Simulation summary

Formula & System & Theory & Remark & Result \\
\hline
Ir(Me-amd) adsorbed on Al/Ir-terminated IrAl(110) & Me-amd: N,N'-dimethylacetamidinate & rev-vdW-DF2 & - & q_ads (Bader) -0.83 e; ΔΦ upon adsorption (1 adsorbate per 1.02 nm²) -1.41 eV; largest harmonic frequency of the adsorbed species 3049 cm^-1 \\
short-circuited thin-film capacitor of (001)-oriented P4mm PbTiO3 contacted by the SrO planes of two SrRuO3(001) electrodes & 9 cation planes thick, ending in TiO2, cubic perovskite SrRuO3 strained to fit the film, abrupt single-domain model, polarity named as it started & r²SCAN+rVV10 & the same calculation in HSE06 missed its lab check; the film is so thin that its interfaces distort its middle; the film lost most of its polarization as it relaxed; sensitive to spin & φBn at the interface where P points from the electrode into the film 0.77 eV; n-type SBH (polarization into the interface) 0.74 eV; hole barrier height for polarization directed away from the interface 1.05 eV; EF − EV at the interface that the polarisation points towards 1.08 eV \\